DFT results

crystal	space group	system	functional	remark	result
GaGeSc₂Ti₂	P4mm	1/1 SL	AM05	doubtful: the run may have ended in a false, metastable or unconverged electronic or spin state	magnetic moment 0.0 μ_B/atom
Cl₆HfTi	P-31m	-	HSE06+D3(BJ)	doubtful	computed band gap 1.6 eV
GeSi₆Sn	I-4	3/3 SL	DFT (r2SCAN)	-	electron band mass 0.28 m_0
Co₃Fe₃Ni₂	P2/m	1/1 SL	DFT (LDA)	-	magnetic moment 1.5 μ_B/atom
MoV₈W	P4/m	1/1 SL	MACE-MPA-0 (machine-learned potential)	-	B_0 207 GPa
Ba2CPNIBr	Pm	2 + 2 superlattice	DFT (r2SCAN)	-	computed band gap 3.1 eV
Co₂FeGe₂Mn	Pmc2₁	1/1 SL	DFT (LDA)	doubtful: it includes the strain energy of another functional's geometry	E_form -0.1 eV atom⁻¹
AlNiRu₂	Fm-3m	-	DFT-PBEsol	-	density of states within about 0.4 eV of the Fermi energy 1.061 states/eV per atom
Sr2OTe	P4/nmm	-	DFT (r2SCAN)	-	electron band mass 0.36 m_0
TaWRu4In2	R-3m	2 + 2 superlattice	DFT-PBEsol	-	E_form -0.1 eV atom⁻¹
HfZrCu2SnSiP2	P-4m2	2 + 2 superlattice	PET-MAD-S 1.6 (machine-learned potential)	-	average volume per atom 16 Å³/atom
LaNi	P6₃/mmc	-	hybrid DFT (HSE06)	-	density of states within about 0.4 eV of the Fermi energy 0.746 states/eV per atom